Compound & Space group & System & Functional & Remark & Isotropic ¹⁴N hfcc [MHz] & Nitrogen-14 anisotropic hyperfine parameter (A∥ − a)/2 [MHz] & Quadrupolar coupling constant CQ for nitrogen-14 [MHz] & Atomic spin population (Voronoi partitioning) [electrons] \\
\hline
β-trisilicon tetranitride & P6₃/m & H in an interstitial position adjacent to Si-site Ge, charge 0, spin 1/2, about Cs symmetry, nucleus: N with 3 Si at 1.74 Å, 3.61 Å from the atom with the most spin & DD-PBE0 on HSE06 geometries & this charge is never the stable one & 1.79 & 0.97 & -2.34 & 0.025 \\
wurtzite GaN & P63mc & Na on Ga's site, charge 0, spin 1, about Cs symmetry, nucleus: N with 3 Ga at 1.94 to 1.96 Å and 1 Na at 2.25 Å, with the most spin, mean of 2 alike & PBEsol on HSE06 geometries & - & 7.10 & 11.7 & 1.53 & 0.513 \\
2H-aluminium nitride & - & Al-site Si, charge 0, spin 1/2, about Cs symmetry, nucleus: N with 1 Si at 1.81 Å and 3 Al at 1.90 to 1.92 Å, 1.81 Å from the atom with the most spin & PBEsol on HSE06 geometries & this charge is never the stable one & 39.8 & 0.95 & 1.04 & 0.046 \\
sinoite (disilicon dinitride oxide) & - & O vacancy, charge -1, spin 1/2, about C1 symmetry, nucleus: N with 3 Si at 1.71 to 1.84 Å, 1.84 Å from the atom with the most spin & DD-PBE0 on HSE06 geometries & - & 29.4 & 1.24 & -2.30 & 0.041 \\